At the r²SCAN on HSE06 geometries level, B on Ga's site next to a vacancy of As in zinc-blende GaAs (F-43m) (charge 0, spin 1/2, about Cs symmetry, nucleus: Ga with 4 As at 2.44 to 2.49 Å, 3.9 Å from the atom with the most spin, mean of 2 alike) (remark: this charge is never the stable one) shows a site spin magnetisation (Voronoi-cell integration) of 0.008 electrons.
At the r²SCAN with half a core hole level, an O atom (neighbours In at 2.01 Å (which has 5 O), In at 2.12 Å (4 O), In at 2.15 Å (6 O); 3.02 Å from the defect) at an O vacancy (charge 0; the missing O was bonded to 3 In and 1 Ga; nearest metals In at 1.8 Å, Ga at 1.9 Å, In at 2.6 Å, In at 3.4 Å and In at 3.6 Å) in amorphous 2:1:1 indium-gallium-zinc oxide (1 eV broadening, energy scale calibrated to ZnO's measured peak) (remark: not checked against measurements; a learned potential made the glass) shows a peak absorption cross section at the oxygen K edge (1st peak out of 2) of 0.90 Mb and an O K-edge XAS peak cross-section (peak 2 of 2) of 0.93 Mb.
According to optB88-vdW//rev-vdW-DF2, dissociation of adsorbed cyclo[CCCH$_{2}$CHCCHCHCH] into cyclo[CCCHCHCCHCHCH]* and H* on Rh(100) (remark: not checked against measurements) has a ΔE$_{r}$ (each adsorbed species calculated separately) of 0.13 eV.
According to r²SCAN-D4/SMD//B3LYP-D4 with 12 explicit outer waters, the aqueous deprotonation reaction [Au(C$_{6}$H$_{5}$N$_{3}$)(H$_{2}$O)]⁺ → [Au(C$_{6}$H$_{4}$N$_{3}$)(H$_{2}$O)] + H⁺ (ligand, in any protonation state: benzotriazole) (remark: the same calculation in ωB97M-V/SMD missed its lab check; the method's mean absolute error on like measurements is 2.6 log units) has a pK_a at 25 °C of 1.8.
At the HSE06 on r²SCAN geometries level, magnesium on the indium sublattice at the P-core 30° Shockley partial dislocation in cubic InP (F$\bar{4}$3m) (Burgers vector 1/6⟨112⟩, line along ⟨110⟩, glide plane (111), core structure: glide set, with its core atoms paired along the line, one defect per 16.7 Å of line) (remark: the same calculation in r2SCAN missed its lab check in Si; includes the potential of a charged line, which depends on the cell) shows a defect–dislocation binding energy for q = -1, positive for attraction of 0.41 eV.
At the PBEsol level, Si substituting for Hf in a stack of amorphous HfO$_{2}$ sandwiched between TiN(001) electrodes (3.1 Å from the electrode's outer plane at interface 1, in the amorphous HfO2, at a site bonded to 1 N + 5 O, 8.6×10¹³ per cm²) (remark: one site in one model; the defect moves or rebonds away from this site) shows a number of electrons the electrode gains from the defect, from Bader analysis of -0.09 and an atoms-in-molecules (AIM) net charge on the silicon atom of 3.22 e.
At the LDA level, an SnS-type monolayer of SiGeSe$_{2}$ (Si and Se above, Ge and Se below) (in a form with the polar displacement along the diagonal, on its own relaxed lattice) (remark: not checked against measurements; the gap closes, so it's sensitive to the k-mesh) shows a total energy with respect to the polar structure of 11.60 meV per 4-atom cell.
At the LAK on r²SCAN geometries level, an In atom (bonded to 6 O; 3.94 Å from the defect) at interstitial H (charge -1; as H on metal; nearest metals Zn at 1.8 Å, Ga at 1.8 Å, Zn at 2.2 Å, Zn at 2.5 Å and Zn at 2.7 Å) in amorphous In-Ga-Zn oxide (In:Ga:Zn = 1:1:4) (remark: such values missed their lab check, which had only other elements; a learned potential made the glass; usually not the lowest form at this charge) shows a ¹¹⁵In C_Q of -172 MHz.
At the r2SCAN level, tetragonal RuO$_{2}$ (P4$_{2}$/mnm) (rutile-type structure, in tension along [001], other stresses relaxed) (remark: past the first instability in r2SCAN) shows a transverse strain ε$_{⊥}$ orthogonal to [100] and the load under an applied tensile strain of 25% of -4.6 %.
At the ωB97M-V/SMD//B3LYP-D4 level, the intermediate on the aqueous HO$_{2}$⁻ oxidation pathway for the Si-Si bond of the SiH$_{2}$(SiH$_{3}$)-SiH$_{3}$ silicon cluster (4 further explicit waters, etchant at 1 mol/L, multistep oxidation; at this point: with the bond whole) shows a WBI of the Si–Si bond to the leaving group of 0.92, a central Si atomic charge (IAO) of 0.14 e and an IAO partial charge of the leaving silicon atom of 0.53 e.
At the ωB97M-V//ωB97X-D3(BJ) level, the gas-phase oxidative-addition pathway from RuH$_{2}$(PF$_{3}$)$_{3}$ + NH$_{3}$ to RuH$_{3}$(NH$_{2}$)(PF$_{3}$)$_{3}$ (remark: this method missed its lab check on transition metals' reaction enthalpies; a species has a lower, rearranged form; a species is a high-lying triplet, not what would really form) shows an enthalpy of reaction at 298 K of 262.6 kJ mol⁻¹, a ΔG of reaction at 100 °C and 1 bar of 305.0 kJ mol⁻¹, a ΔG of reaction at 200 °C and 1 bar of 316.6 kJ mol⁻¹, a ΔG of reaction at 300 °C and 1 bar of 327.9 kJ mol⁻¹ and a ΔG of reaction at 400 °C and 1 bar of 338.8 kJ mol⁻¹.
According to HSE06, a substitutional germanium impurity at the aluminum site neighboring a substitutional hafnium impurity at the aluminum site in α-Al$_{2}$O$_{3}$ (R$\bar{3}$c) (charge +1, spin 1/2, about C3 symmetry, nucleus: Ge with 3 O at 1.83 Å, part of the defect and with the most spin) (remark: this charge is never the stable one; the isotropic part lacks core polarization) has an isotropic ⁷³Ge hyperfine constant of -1096 MHz and an anisotropic ⁷³Ge hyperfine coupling constant b (A∥ = a + 2b) of -13.0 MHz.
According to r²SCAN+rVV10 on rev-vdW-DF2 geometries, an ordered monolayer of the thiol C12H23F3S (R-SH → RS* + ½ H2, R = 12,12,12-trifluorododecyl) on bare Ag(111) (4.63 molecules per nm², 1 per cell) (remark: not checked against measurements; without the metal adatoms that real thiolates bind) has a reaction energy per molecule relative to the uncoated surface and gas-phase molecules (negative = favorable) of -1.89 eV.
According to HSE06, Ta on Hf's site next to Y on Hf's site in HfZrO4 (Pc) (polar orthorhombic phase, Hf and Zr in alternate (001) planes, charge +1, spin 1/2, about C1 symmetry, nucleus: Y with 7 O at 2.15 to 2.42 Å, part of the defect, 4.64 Å from the atom with the most spin) (remark: a lower, rearranged state exists; the isotropic part lacks core polarization) has a ⁸⁹Y Fermi contact coupling a$_{iso}$ of -2.94 MHz and a ⁸⁹Y uniaxial hyperfine constant (A∥ − a$_{iso}$)/2 of -1.64 MHz.
According to PBEsol on rescaled r²SCAN geometries, a free-standing 0.48 nm diameter [100] nanowire of OsAl (Pm-3m) (4 atoms per repeat, as Al2Os2, 300 K, current along the wire) (remark: not checked against measurements) has a ballistic quantum conductance at ΔE$_{F}$ = -0.2 eV of 5.28 G₀, a ballistic quantum conductance at ΔE$_{F}$ = -0.1 eV of 4.94 G₀, a ballistic quantum conductance at ΔE$_{F}$ = +0.1 eV of 3.54 G₀ and a ballistic quantum conductance at ΔE$_{F}$ = +0.2 eV of 2.65 G₀.
At the r²SCAN on r²SCAN+rVV10 geometries level, one N2 molecule in amorphous Nb2O5 (at one cell's lowest site, centred 1.13 Å from the nearest atom of the undisturbed glass, closest contact N to O 2.66 Å) (remark: not checked against measurements; a learned potential made the glass; bonds of the glass change; the energy may include a settling of the glass) shows an insertion energy (from the gas phase, negative when bound) of -0.27 eV.
At the PBEsol ΔSCF on r²SCAN+rVV10 geometries level, a C atom (bonded to 2 H, N and C; one of 6 alike) of intact adsorbed Al(NEt2)3 on α-cristobalite SiO2(101) with 4.9 single silanols per nm² (coverage 0.61 per nm²) (remark: its lab check passed, but had no case like this; at best metastable, as a reacted form is lower) shows a C 1s binding energy (referenced to the vacuum level of the adsorbate-free surface, calibrated to one measured line) of 290.77 eV.
At the r²SCAN-D4/SMD//B3LYP-D4 level, the aqueous-phase hydrolysis of the Si-N linkage by water in the Si(OH)$_{3}$-N(CH$_{3}$)SiH$_{3}$ cluster representing SiCN (3 further explicit waters, in pure water, associative path) (remark: this method missed its lab check; ωB97M-V's Si-N barriers are far below those from measured etch rates) shows a Gibbs energy of activation at 25 °C taken as the largest increase from the reactants or any preceding minimum of 69.9 kJ mol⁻¹ and a log10(k$_{Eyring}$/s⁻¹) per bond at 25 °C in pure water of 0.5.
According to HSE06, Al on Ga's site next to Li on Ga's site in beta-Ga2O3 (C2/m) (charge +1, spin 3/2, on the Ga site with 4 O at a mean 1.84 Å and the Ga site with 6 O at a mean 2.00 Å, about C1 symmetry, nucleus: Al with 6 O at 1.87 to 2.02 Å, part of the defect, 1.94 Å from the atom with the most spin) (remark: the ground state is unsure) has a site spin magnetisation (Voronoi-cell integration) of -0.007 electrons, a s contribution to the site's PAW-sphere spin magnetisation of -0.003 electrons, a local p-channel spin population (PAW-sphere projection) of -0.005 electrons and a d contribution to the site's PAW-sphere spin magnetisation of -0.001 electrons.
At the HSE06 level, an O vacancy with added H near the interface of amorphous HfO2 on amorphous Al2O3 (0.9 Å into the amorphous HfO2 from interface 1) (remark: one site in one model) shows a total spin magnetisation in charge state +1 of 0.00 Bohr magnetons, a minimum bond length at the H atom (H–Hf bond), charge state +1 of 1.890 angstrom and an IAO partial charge on H (charge state +1) of -0.28 e.
At the detailed balance with unit sticking on r²SCAN+rVV10//rev-vdW-DF2 level, SiF$_{3}$I* on Co/Si-terminated CoSi$_{2}$(110) (remark: the same calculation in rev-vdW-DF2 missed its lab check on binding energies) shows a log10 of the thermal desorption rate constant k$_{des}$ in s⁻¹ at 200 °C of 10.7, a log10 of the thermal desorption rate constant k$_{des}$ in s⁻¹ at 300 °C of 11.6 and a log10 of the thermal desorption rate constant k$_{des}$ in s⁻¹ at 400 °C of 12.2.
At the PBEsol level, non-polar orthorhombic (Pbcn) Hf0.5Zr0.5O2 with Y on 6.25% of the cation sites and Ta on 6.25% of the cation sites (clamped to the polar phase's (001) plane at 0% biaxial strain, in its own lowest orientation, one quasi-random Hf14Zr14Y2Ta2O64 cell) (remark: not checked against measurements) shows a pseudocubic short-axis length of 5.044 angstrom, a second-longest pseudocubic lattice parameter of 5.247 angstrom and a max(a$_{pc}$, b$_{pc}$, c$_{pc}$) of 5.622 angstrom.
At the ωB97M-V/SMD//B3LYP-D4 level, the aqueous cleavage of the Si-O bond of Si(CH3)2-O in the ring Si(CH3)2O(SiH2O) (a cluster model of a low-k organosilicate) by HF with H3O⁺ (3 further explicit waters, etchant at 1 mol/L, its parts already together, associative path) (remark: this method missed its lab check) shows a Gibbs energy of activation at 25 °C taken as the largest increase from the reactants or any preceding minimum of 36.3 kJ mol⁻¹ and a log10(k$_{Eyring}$/s⁻¹) per bond at 25 °C with 1 mol/L pre-associated etchant of 6.4.
At the HSE06 level, Pd migration by the interstitial mechanism in hexagonal La2O3 (P-3m1) (path: the lowest for long-range travel within one plane, charge 0) (remark: a rival form or path lies close; not checked against measurements) shows a lowest eigenvalue of the saddle-point elastic dipole tensor relative to the orientation-averaged ground state (positive for lattice expansion) of -4.4 eV, a middle eigenvalue of ΔP = P$_{saddle}$ − ⟨P$_{ground}$ state⟩, with ⟨ ⟩ the average over orientations (positive for lattice expansion) of -4.3 eV and a max. principal value of the migration dipole tensor, transition state minus orientational average of the ground state (> 0 for expansion) of -0.6 eV.
According to DD-PBE0 on HSE06 geometries, Cr on Ge's site in diamond-cubic Ge (Fd-3m) (at the measured lattice, charge -1, spin 3/2, about C3v symmetry, nucleus: Ge with 4 Ge at 2.45 to 2.46 Å, 3.97 Å from the atom with the most spin, mean of 6 alike) (remark: may be spin-contaminated; sensitive to the k-mesh) has a site spin magnetisation (Voronoi-cell integration) of -0.011 electrons.
At the r²SCAN+rVV10 level, single S atom on free-standing 1L h-BN with a 5-7-7-5 Stone–Wales defect (the relaxed defect's two sides differ, and one is called the upper, at its deepest site) (remark: bonds of the sheet break open; new bonds form within the sheet; the atom heals the defect) shows a height above the mid-plane of the sheet of -1.98 angstrom, a Bader charge on S of -0.25 e, a μ_S (PAW sphere) of 0.00 Bohr magnetons, a distance d(S–N) from the guest S to the sheet's closest N of 1.88 angstrom, a maximum displacement d$_{max}$ of any atom in the sheet of 1.06 angstrom and a total spin magnetic moment of 0.00 Bohr magnetons.
At the r²SCAN ΔSCF on r²SCAN+rVV10 geometries level, a Cl atom (bonded to Zr) of intact adsorbed ZrCl4 on clean (001) face of HfO$_{2}$ in the monoclinic phase (coverage 0.95 per nm²) (remark: not checked against measurements; the surface is metastable, as it has a lower form; partly dissociated, with a bond stretched by over 18%; a bond of the surface opens) shows a Cl 2p3/2 binding energy minus that of Cl bonded to Zr in gaseous ZrCl$_{4}$ of -2.30 eV, an initial-state term of ΔE$_{B}$(Cl 2p3/2) relative to Cl attached to Zr in ZrCl$_{4}$ gas of -1.24 eV and a final-state relaxation contribution to the Cl 2p3/2 chemical shift from chlorine bonded to zirconium in the free ZrCl$_{4}$ molecule of -1.06 eV.
According to G0W0@ωB97X-D3(BJ)//ωB97X-D3(BJ), gaseous ZnH(SMe) (name: hydrido(methanethiolato)zinc) (remark: not checked against measurements) has a binding energy of occupied level 8, counted from the highest, with levels of like energy grouped of 17.5 eV, a binding energy of occupied level 9, counted from the highest, with levels of like energy grouped of 20.2 eV and a binding energy of occupied level 10, counted from the highest, with levels of like energy grouped of 24.0 eV.
According to RPBE//r²SCAN+rVV10, the etch step F2(g) → F (on its neighbour Si) + F (on the site's own Si), with the surface's Si-Si and Si-Si (the named bond) parted, and Si-Cl formed (the first reaction of F2 near the Si-Si back bond of (*Si)2SiCl2; once the site has reacted with 1 Cl2) on Si(111) capped by a monolayer of Cl, one on each topmost Si (1.15 nm² cell) (remark: not checked against measurements; an adsorbed atom starts beneath the surface; includes the strain of a crowded layer) has a binding energy of the reactant on the surface before reaction (negative if bound) of 0.08 eV and a ΔE from the separated reactants to the product of -6.73 eV.
According to PBEsol ΔSCF on r²SCAN+rVV10 geometries, an F atom (bonded to C; F-C 1.33 Å; one of 6 alike) of intact adsorbed octafluorocyclobutane on adsorbate-free β-Si$_{3}$N$_{4}$(0001) (coverage 0.67 per nm²) (remark: its lab check passed, but had no case like this; the surface is metastable, as it has a lower form; at best metastable, as a reacted form is lower; less sure, as electrons probably drifted into a level that the hole pulls down) has a F 1s binding energy (referenced to the vacuum level of the adsorbate-free surface, calibrated to one measured line) of 694.53 eV.
At the rev-vdW-DF2 level, the reaction CH3C(CH)O* → CH2C(CH)O* + H* on Al/Cu-terminated η2-CuAl(001) (axes b < c < a) (remark: this method missed its lab check) shows an E$_{TS}$ − E$_{IS}$, with the adsorbed reactant as initial state of 1.35 eV.
According to HSE06+rVV10 on r²SCAN+rVV10 geometries, single Li atom on suspended monolayer h-BN with a B monovacancy, 4% biaxial tension applied (remark: the same calculation in r2SCAN+rVV10 missed its lab check) has an E$_{ads}$ at the most favorable site, referenced to the isolated atom, positive for binding of 4.84 eV, a penetration transition-state energy vs. free atom of -3.90 eV, a lowest-energy-site energy with respect to an adatom on the pristine monolayer of -4.69 eV and a transition-state energy for passing through the sheet, relative to an adatom on the pristine sheet of -3.76 eV.